| crystal | space group | method | mean atomic volume [Å^3/atom] |
|---|---|---|---|
| monoclinic FeCo6 | No. 12 | DFT-r2SCAN | 11 |